Simulation summary

We ran DFT (LDA) on CdSnSSe (Pm) and found that its lowest optical phonon frequency at Γ (imaginary shown as negative) is 16.63 cm-1.

We ran DFT-PBEsol on fcc ScH2 and found that its lowest optical phonon frequency at Γ (imaginary shown as negative) is 1024 cm-1.

When NaAuSe (P4/nmm) is calculated with rev-vdW-DF2, the lowest optical phonon frequency at Γ (imaginary shown as negative) is -58.26 cm-1.

We ran DFT (LDA) on YPtBi (F-43m) (+1.6% uniaxial strain along [001]) and found that its lowest optical phonon frequency at Γ (imaginary shown as negative) is 121.9 cm-1.

When a sheet of C (+1.2% biaxial strain in its plane) is calculated with DFT-PBEsol, the lowest optical phonon frequency at Γ (imaginary shown as negative) is 876.0 cm-1.

When CuAgSe (Cmcm) (strained +5.4% in shear between [001] and [100]) is calculated with DFT (r2SCAN) (remark: doubtful), the lowest optical phonon frequency at Γ (imaginary shown as negative) is 15.03 cm-1.

We ran PET-MAD-S 1.6 (machine-learned potential) on SnSi5 (P3m1) and found that its lowest optical phonon frequency at Γ (imaginary shown as negative) is 69.09 cm-1.

We ran DFT (r2SCAN) on a nanosheet of MoSSe (strained +1.5% along both in-plane axes) and found that its lowest optical phonon frequency at Γ (imaginary shown as negative) is 127.6 cm-1.

When Al3PAsSb (P3m1) is calculated with MACE-MPA-0 (machine-learned potential), the lowest optical phonon frequency at Γ (imaginary shown as negative) is 57.77 cm-1.

We ran Tersoff (force field) on Ge7Si (P3m1) (+3% biaxial strain parallel to (0001)) and found that its lowest optical phonon frequency at Γ (imaginary shown as negative) is 70.37 cm-1.

When Zn2CdTe3 (I-4m2) (strained +3% in shear between [001] and [110]) is calculated with Stillinger-Weber (force field), the lowest optical phonon frequency at Γ (imaginary shown as negative) is 60.78 cm-1.

We ran DFT (LDA) on ZnCdS2 (P3m1) and found that its lowest optical phonon frequency at Γ (imaginary shown as negative) is 52.80 cm-1.

When Ti2TaNbSi4 (Pmm2) is calculated with PET-MAD-S 1.6 (machine-learned potential), the lowest optical phonon frequency at Γ (imaginary shown as negative) is 65.11 cm-1.

When rock-salt LaSb (+2% biaxial strain parallel to (001)) is calculated with DFT-PBE, the lowest optical phonon frequency at Γ (imaginary shown as negative) is 100.0 cm-1.

We ran DFT-PBEsol on AlSc3N4 (C2/m) (-2.4% biaxial strain parallel to (001)) and found that its lowest optical phonon frequency at Γ (imaginary shown as negative) is 178.1 cm-1.

When NiSi2 (Fm-3m) (+2.4% uniaxial strain along [001]) is calculated with GFN1-xTB (tight binding), the lowest optical phonon frequency at Γ (imaginary shown as negative) is 154.2 cm-1.